Computed values

- TaMo2CrN2 (P4mm), Nb substituting for Ta, 1 in 4: GGA-PBEsol density of states within about 0.4 eV of the Fermi level 0.487 states/eV per atom, spin polarisation near the Fermi level 21.35 %, net spin moment of the cell 6.737 μB, largest spin moment on one atom 1.796 μB
- 1T-vanadium disulfide: rVV10 density of states within about 0.4 eV of the Fermi level 0.631 states/eV per atom, spin polarisation near the Fermi level 9.91 %, largest spin moment on one atom 0.561 μB
- Fe8CoRhPt2 (C2/m): LDA density of states within about 0.4 eV of the Fermi level 0.999 states/eV per atom, spin polarisation near the Fermi level -49.21 %, largest spin moment on one atom 2.717 μB
- Ag2Sr2Y (P4/mbm, tetragonal), Au dopant on an Ag site, 1/12 substitution: HSE density of states within about 0.4 eV of the Fermi level 0.684 states/eV per atom
- As2Sc6Se3Si (C2/m, monoclinic), neutral Se monovacancy (site 2 of 2), 36-atom supercell: HSE density of states within about 0.4 eV of the Fermi level 0.284 states/eV per atom
- Ni2Al (Pnma): HSE density of states within about 0.4 eV of the Fermi level 0.382 states/eV per atom, shear modulus (Hill average) 67.93 GPa, Young's modulus (Hill average) 181.5 GPa, Poisson's ratio (Hill average) 0.336, longitudinal speed of sound in a polycrystal 6.209 km/s, transverse speed of sound in a polycrystal 3.088 km/s
- Ag2PdY3 (P-3m1, trigonal), Cd dopant on a Pd site, 1/6 substitution: r²SCAN density of states within about 0.4 eV of the Fermi level 0.644 states/eV per atom
- Ga5Hf2Mo (I4/mmm, tetragonal), neutral Ga monovacancy (next to 6 Ga, 4 Hf and 2 Mo), 32-atom supercell: SOGGA11 density of states within about 0.4 eV of the Fermi level 0.492 states/eV per atom
- AlCa2Rh3Si4 (P-4m2, tetragonal), neutral Si monovacancy (site 1 of 3), 30-atom supercell: r²SCAN density of states within about 0.4 eV of the Fermi level 0.469 states/eV per atom
- Ca3Ni2Zn2Sb4 (P-3m1), Cu substituting for Zn, 1 in 6: r²SCAN+SOC density of states within about 0.4 eV of the Fermi level 0.543 states/eV per atom
- Al8Ir2V (Immm, orthorhombic), Ge dopant on an Al site (next to 7 Al, 3 Ir and 1 V), 1/32 substitution: r²SCAN density of states within about 0.4 eV of the Fermi level 0.173 states/eV per atom
- CrN4Ti3 (R-3m, rhombohedral), neutral Cr monovacancy, 32-atom supercell: r²SCAN density of states within about 0.4 eV of the Fermi level 0.329 states/eV per atom, spin polarisation near the Fermi level -12.64 %, net spin moment of the cell 6.966 μB, largest spin moment on one atom 2.336 μB
- Co3Rh3TiW (P-4m2, tetragonal), neutral W-on-Rh antisite (next to 4 Co, 4 Rh and 4 Ti), 32-atom supercell: HSE density of states within about 0.4 eV of the Fermi level 0.399 states/eV per atom
- 211 MAX phase AlCNb2, Be dopant on an Al site, 1/8 substitution: TASK density of states within about 0.4 eV of the Fermi level 0.321 states/eV per atom
- AlMoCN (P3m1): v2-sregTM density of states within about 0.4 eV of the Fermi level 0.405 states/eV per atom
- Mg14NiSn (Amm2, orthorhombic), neutral Mg monovacancy (site 4 of 7), 32-atom supercell: r²SCAN density of states within about 0.4 eV of the Fermi level 0.377 states/eV per atom